Computed values

At the r2SCAN level, AlZnZr₄ (I422) shows a plasma frequency of 2.81 eV, a Fermi-surface rms average of v_F of 3.10 ×10⁵ m/s, a ρ·λ of 21.1 ×10⁻¹⁶ Ω m², a minimum plasma energy ħω_p of 2.27 eV, a maximum Drude plasma frequency of 3.65 eV and a resistivity–mean free path product along the best axis of 12.7 ×10⁻¹⁶ Ω m². At the r2SCAN level, Ge₄Hf₄Ni (C2/m) shows a formation energy of -0.69 eV per atom. According to r2SCAN, HfMoNb₂ (Immm) has an ε_2^inter(0.5 eV) of 74, an ε_2^inter(0.75 eV) of 38, an ε_2^inter(1 eV) of 29, an ε_2^inter(1.25 eV) of 29, an ε_2^inter(1.5 eV) of 25 and an ε_2^inter(2 eV) of 24. At the r2SCAN level, TlTm (Pm3̄m) shows a reflectance (λ = 450 nm) of 67 %, a reflectance (λ = 550 nm) of 63 %, a reflectance (λ = 633 nm) of 61 % and a reflectance (λ = 650 nm) of 61 %. At the r2SCAN+rVV10 level, Br₆NaTlZn₂ (C2/c) shows a minimum zinc–bromine bond distance d_min of 2.35 Å, a minimum sodium–bromine bond distance d_min of 2.85 Å and a minimum thallium–bromine bond distance d_min of 3.21 Å. According to r2SCAN, AuO₈RbSe₂ (C2/m) has an electron DOS effective mass of 6.6 m_e, a N_c at 300 K of 4.3e+20 per cm³, a ΔE to next CB of 3.07 eV, an effective mass of holes of 5.1 m_e, a hole DOS effective mass of 12 m_e and an effective valence band density of states (300 K) of 1.1e+21 per cm³. At the r2SCAN+rVV10 level, BrCCe (C2/m) shows a first-neighbor distance r(C–C) of 1.34 Å, a minimum cerium–carbon bond distance d_min of 2.39 Å and a minimum cerium–bromine bond distance d_min of 3.01 Å. According to r2SCAN, Ir₅La₂P₃ (Ibam) has an unscreened Drude plasma energy of 2.32 eV, a lowest of the three principal unscreened plasma energies of 1.85 eV, a lowest plasmon energy ħω_pl of 16.38 eV, a solar-weighted absorptance of an optically thick sample of 47 %, a visible light transmission (VLT) through a 10 nm film of 27 % and an energy width ΔE of the hyperbolic window of 0.00 eV. At the r2SCAN level, Cu₂MgSi (Cmcm) shows a Cu NQCC (absolute value) of 12.8 MHz, a position of the highest-frequency peak in the copper NQR spectrum of 6.48 MHz, a zz component of the Si electric-field-gradient tensor in its principal axis system of 1.44 ×10²¹ V/m² and a quadrupole asymmetry parameter for silicon of 0.51. According to r2SCAN+rVV10, HoS₈Tl₄Tm₃ (R3̄m) has a formation energy of -1.74 eV per atom. At the r2SCAN level, Zr3VFe4 (P4/mmm) shows a 4d orbital population per Zr atom (occupied states) of 3.2, an occupied Zr 4d band centre relative to E_F of -2.13 eV, a 3d orbital population per V atom (occupied states) of 3.9, an occupied V 3d band centre relative to E_F of -2.13 eV, a 3d orbital population per Fe atom (occupied states) of 6.8 and an occupied Fe 3d band centre relative to E_F of -2.14 eV. According to r2SCAN+U, Ba2FeScO6 (Fm-3m) has a K/G of 1.53, a speed of longitudinal sound waves of 6.79 km/s, a transverse wave speed c_T of 4.01 km/s, an average sound velocity of 4.44 km/s, a Debye temperature of 564 K and a minimum lattice thermal conductivity of 1.5 W/m·K. According to r2SCAN, Ba₃Ga₂Sn₇ (P2/m) has a density of electronic states at ε_F of 0.45 per eV per atom. According to r2SCAN+U, In₆O₁₂Pu (R3̄) has a formation energy of -2.04 eV per atom. According to r2SCAN, Li₄O₄Tc (P1̄) has a formation energy of -1.98 eV per atom. At the r2SCAN level, CsMo₂O₈Y (P2/c) shows a 5p orbital population per Cs atom (occupied states) of 6.0, a cesium 5p band centre (filled states only, valence band top at zero) of -5.95 eV, a 4d orbital population per Y atom (occupied states) of 1.1, an yttrium 4d band centre (filled states only, valence band top at zero) of -2.91 eV, a 4d orbital population per Mo atom (occupied states) of 3.4 and a molybdenum 4d band centre (filled states only, valence band top at zero) of -3.74 eV.